Calculated properties

crystal & symmetry & case & functional & computed largest gap near E$_{F}$ [eV] & computed occupied-unoccupied gap [eV] & total magnetic moment per cell [μB] & maximum atom-resolved spin moment [μB] \\
\hline
Br$_{2}$ClY & No. 12 & Se$_{Br}$ defect, 1 of 16 replaced & HSE06+D3(BJ) & 2.397 & 2.064 & 1 & 0.702 \\